First-principles data

We ran r²SCAN+rVV10 on ordered Sn₀.₅Ge₀.₂₅Si₀.₂₅ in P3m1 and found that its average DOS within approximately ±0.2 eV of the Fermi level is 0.145 states/eV per atom.
When ordered CdS₀.₂Se₀.₈ in I4/mmm is calculated with WC, the average DOS within approximately ±0.2 eV of the Fermi level is 0.290 states/eV per atom.